[RPBE] Pt3Li2P in P4332 (remark: −0.27 eV on another face): adsorption energy of H less that of OH by RPBE = 0.10 eV
[RPBE] Pd3Na2P in P4332 (remark: +0.43 eV on another face): adsorption energy of H less that of OH by RPBE = -0.01 eV